We ran LDA+U, by the generalised Bloch theorem on MnVSiO4 [Pnma] and found that its real-space period of the spiral magnetic order using the generalised Bloch theorem is 63 Å.